Computed values

| Compound | Case | Method | Remark | BE(F 1s) relative to E_vac of the surface prior to adsorption (single-line experimental calibration) [eV] |
|---|---|---|---|---|
| non-crystalline HfO₂ carrying 6.7 OH per nm² of surface | F atom (bonded to S; F-S 1.66 Å) of intact adsorbed SF4, areal coverage of 0.84 per square nanometer | HSE06 ΔSCF on r2SCAN+rVV10 geometries | its lab check passed, but had no case like this; one small patch, and a learned potential made the glass | 691.61 |